At the PBE0-D3(BJ)/SMD//B3LYP-D4 level, Si–H bond scission by HF(aq) in the Si(SiH3)3–H cluster model of Si (plus 2 explicit H2O, etchant conc. 1 M, proceeding associatively) (remark: this method missed its lab check; in ωB97M-V/SMD it lies below a neighboring minimum, so is no barrier from that side) shows a Gibbs energy of the first transition state relative to the separated reactants (Si-F forms and 2 H transfers, 25 °C) of 115.0 kJ/mol.